Compound, System, Theory, Remark, Result
GeSe in the amorphous state, "reaction Ge-Ge + HF → Ge-F + H-Ge of one molecule with one Ge-Ge bond, products, typical 2.53 Å Ge–Ge bond, attacked Ge bonded to 2 Se and 2 Ge, the Ge that leaves bonded to 2 Se and 2 Ge at 95°, 108° and 139° to the bond", r²SCAN+rVV10, a learned potential made the glass; other bonds change too, Bader effective charge of the Ge being attacked 1.18 e; atoms-in-molecules (AIM) net charge of the leaving germanium 0.69 e; Bader charge of the molecule-derived F -0.77 e; partial charge (Bader) on the transferred H -0.31 e
GeSe₂ in the amorphous state, "reaction Ge-Se + H2S → Ge-SH + H-Se of one molecule with one Ge-Se bond, in the transition-state structure for one 2.44 Å bond of the attacked GeSe2 unit, selected for a low-energy TS, the leaving Se bridging 2 Ge at an angle of 94°", r²SCAN+rVV10, a learned potential made the glass; the attacked bond doesn't fully break, Bader effective charge of the Ge being attacked 0.75 e; atoms-in-molecules (AIM) net charge of the leaving selenium -0.36 e; Bader charge of the molecule-derived S -0.33 e; partial charge (Bader) on the transferred H 0.15 e